r2SCAN+rVV10 gives Na5SbS4Br2 [Amm2, no. 38] an energy separation between the two highest valence bands of 0.14 eV.

r2SCAN+rVV10 gives β-ammonium carbamate (NH4CH2O2N) an energy separation between the two highest valence bands of 0.00 eV.

r²SCAN predicts that CaB3O4(OH)3·H2O [P2_1/c, no. 14] has an energy separation between the two highest valence bands of 0.00 eV.

r²SCAN gives Dion–Jacobson RbNdTa2O7 [P4/mmm, no. 123] an energy separation between the two highest valence bands of 0.00 eV.

r2SCAN+rVV10 gives C26H22Br2N2O2 [P-1, no. 2] an energy separation between the two highest valence bands of 0.12 eV.

r2SCAN+rVV10 gives C12H12N2O4 [Cc] an energy separation between the two highest valence bands of 0.00 eV.

r2SCAN+rVV10 gives Sn3(P2O7)2 [P-1, no. 2] an energy separation between the two highest valence bands of 0.42 eV.

r2SCAN+rVV10 gives RbHg2InTe4 [I222, no. 23] an energy separation between the two highest valence bands of 0.04 eV.

r2SCAN+rVV10 gives Fr2KDyCl6 [Fm-3m, no. 225] an energy separation between the two highest valence bands of 0.00 eV.

r²SCAN predicts that CsZn4As3 [P4/mmm, no. 123] has an energy separation between the two highest valence bands of 0.00 eV.

r²SCAN predicts that K4ZnW3O12 [P-1, no. 2] has an energy separation between the two highest valence bands of 0.00 eV.

r2SCAN+rVV10 gives Sr2HfCl8 [C2/m, no. 12] an energy separation between the two highest valence bands of 0.08 eV.